We ran HSE on the (001) surface of C4H10N2O10Zn in C2/c (ending in 2 O over O, N and Zn, from the bulk band edges) and found that its ionisation energy is 8.93 eV. We ran r²SCAN+rVV10 on the (2 1 0) facet of Cd3BeTe4 in P-43m, No. 215 (outermost layer half a plane of Cd, subsurface Te, Cd (out of CdBe) and Te, from the bulk band edges) and found that its ionisation energy is 5.14 eV. When the (20-25) facet of Sr2Pt3O8 in R-3m, No. 166 (outermost layer Sr, subsurface 4 O, from the bulk band edges) is calculated with HSE, the ionisation energy is 4.97 eV. We ran r²SCAN+rVV10 on the (1 1 0) facet of Cs2GeSe4 in C2/m, No. 12 (outermost layer Cs, subsurface Se, from the bulk band edges) and found that its ionisation energy is 4.46 eV. We ran r²SCAN on the (010) surface of Na2Zn2O3 in P21/c (ending in Na over Zn, from the bulk band edges) and found that its ionisation energy is 3.98 eV. When the (10-10) facet of BaCu2SnS4 in P3121, No. 152 (outermost layer S, subsurface Sn, S and Cu, from the bulk band edges) is calculated with r²SCAN, the ionisation energy is 4.66 eV. We ran r²SCAN on the (010) surface of Na2Mn(NH2)4 in P21/c (ending in half a plane of H over H, H, N, H, N, Na, H, Mn, N, NaH, H, N, H, H, N, H, NaH, N, Mn, H, Na, N, H, N, H, H, 2 H and H, from the bulk band edges) and found that its ionisation energy is 3.40 eV. We ran r²SCAN on the (2 0 1) facet of YSc3O6 in Ia-3, No. 206 (outermost layer O (out of 4 O), subsurface Sc, ScO, O, 3 O (out of 4 O) and Y2Sc2, from the bulk band edges) and found that its ionisation energy is 6.39 eV. When the (1 0 0) facet of PbC2O4·2H2O in Pnma, No. 62 (outermost layer 2 O, subsurface PbH2, from the bulk band edges) is calculated with HSE, the ionisation energy is 6.76 eV. When the (2 1 0) facet of cubic perovskite LaAlO3 (outermost layer half a plane of LaO, subsurface AlO2, from the bulk band edges) is calculated with HSE, the ionisation energy is 6.18 eV. We ran r²SCAN+rVV10 on the (1 1 0) facet of CdZn3Te4 in P-43m, No. 215 (outermost layer Te, subsurface 2 Zn, from the bulk band edges) and found that its ionisation energy is 5.45 eV. We ran r²SCAN on the (1 1 0) facet of Ca5Te3O14 in Cmce, No. 64 (outermost layer O, subsurface Ca, from the bulk band edges) and found that its ionisation energy is 4.79 eV. When the (1 0 0) facet of Mg4TeSe2S in P-4m2, No. 115 (outermost layer Mg2Se2, subsurface Mg2TeS, from the bulk band edges) is calculated with HSE, the ionisation energy is 6.00 eV. We ran r²SCAN+rVV10 on the (0 0 1) facet of NbIrS4 in Pmn21, No. 31 (outermost layer S, subsurface S, S, S and Nb2Ir2, from the bulk band edges) and found that its ionisation energy is 6.08 eV. We ran r²SCAN on the (0 0 1) facet of TlBF4 in Pnma, No. 62 (outermost layer F, subsurface F and Tl, from the bulk band edges) and found that its ionisation energy is 8.23 eV. When the (10-1) surface of Sr2VO(PO4)2 in Cc (ending in 2 O over 2 O and Sr2VOP2, from the bulk band edges) is calculated with HSE, the ionisation energy is 6.84 eV.